ωB97X-D3(BJ) run on ligand redistribution ZrHCl3(g) + BH3(g) → ZrH2Cl2(g) + BH2Cl(g) finished: r(Zr–H) for the bond formed in the first product = 1.83 Å, Mayer bond order of the new Zr-H bond in the first product = 0.97, net atomic charge of Zr in the first product by Hirshfeld partitioning = 0.67 e